Calculated properties

We ran an optimally tuned hybrid (PBE-based) on AgMg2GaS4 (space group I-42m, no. 121) and found that its short-range HFX fraction αSR (tuned) is 33.2 % and its spatial spread of the Wannier orbital on which the hybrid functional is tuned is 2.06 Å².

When Cu2HfSe3 (space group C2/m, no. 12) is calculated with an optimally tuned hybrid (PBE-based), the short-range HFX fraction αSR (tuned) is 31.2 % and the spatial spread of the Wannier orbital on which the hybrid functional is tuned is 2.50 Å².

When Ba2CuScO4 (space group P4/mmm, no. 123) is calculated with an optimally tuned hybrid (PBE-based), the short-range HFX fraction αSR (tuned) is 23.9 % and the spatial spread of the Wannier orbital on which the hybrid functional is tuned is 2.21 Å².

When Ba2ZnSi2O7 (space group C2/c) is calculated with an optimally tuned hybrid (PBE-based), the short-range HFX fraction αSR (tuned) is 32.5 % and the spatial spread of the Wannier orbital on which the hybrid functional is tuned is 1.19 Å².